Calculated properties

Crystal & Space group & Functional & Incompressibility [GPa] \\
\hline
orthorhombic OZnZr₃ & Cmcm, no. 63 & r²SCAN & 143 \\
monoclinic B₃H₃O₇Zn & P2₁/c, no. 14 & r²SCAN & 64 \\
tetragonal Cr₃VW₄ & P4/mmm, no. 123 & r²SCAN & 289 \\
orthorhombic GeTi₂Zr & Cmcm, no. 63 & r²SCAN & 126 \\
monoclinic CuIrMg₂O₆ & P2₁/c, no. 14 & r²SCAN & 132 \\
tetragonal cadmium diarsenide & P4₁2₁2, no. 92 & r2SCAN+rVV10 & 53 \\
rhombohedral Fe₈VY₃ & R3m, no. 160 & r²SCAN & 106 \\
orthorhombic Ru₃Ta₅ & Cmmm, no. 65 & r²SCAN & 256 \\
monoclinic GeMnSe₃ & P2₁/m, no. 11 & r2SCAN+rVV10 & 38 \\
rhombohedral GdNaSe₂ & R3̄m, no. 166 & r2SCAN+rVV10 & 43 \\
monoclinic Al₁₂AuMg₁₆ & Cm, no. 8 & r²SCAN & 56 \\
cubic NbRh₆Sc & Fm3̄m, no. 225 & r²SCAN & 240 \\
orthorhombic AgBaGa₂In & Imm2, no. 44 & r²SCAN & 52 \\
Pd4Pt3Sn & C2/m & r²SCAN & 207 \\
La2Co3 & Cmce & r²SCAN & 64 \\
orthorhombic Hf₃Mn & Immm, no. 71 & r²SCAN & 131 \\